r2SCAN meta-GGA run on CaSrTe2 (R3m) finished: energy relative to the P4/mmm structure = 61.17 meV/atom
HSE06 hybrid DFT run on Ca2NiPtGa (Imm2), at 1.5 GPa finished: calculated band gap = 0.00 eV
DFT (PBEsol) run on C3Lu2N6 (R-3c), ε_[1-100] = +0.8%, uniaxial finished: static permittivity = 8.8
r2SCAN meta-GGA run on Cl6RbRe (R-3), biaxial ε_∥ = +0.5%, (10-10) plane finished: volume = 27.2 Å³/atom